- Ru_6 on fully CH3-terminated Si(111) (one CH3 on each top Si atom), lowest-energy structure found, unreacted with the surface: PBEsol (remark: the same calculation in r2SCAN+rVV10 missed its lab check; may include a change of the surface itself; an atom lies within the surface; includes the cost of raising sunken adatoms to the surface) binding energy per atom against isolated adatoms (positive if bound) -1.73 eV, energy to detach one atom as an isolated adatom -0.64 eV
- 3-atom Ti cluster on bare TiN(111), ending in Ti, lowest-energy structure found, unreacted with the surface: PBEsol (remark: the same calculation in r2SCAN+rVV10 missed its lab check; includes a change of the slab's own moment; the slab's magnetism may be an artefact) binding energy per atom against isolated adatoms (positive if bound) 0.40 eV, energy to detach one atom as an isolated adatom 0.75 eV, energy per atom relative to the bulk metal 0.47 eV, binding energy per atom against free atoms (positive if bound) 5.35 eV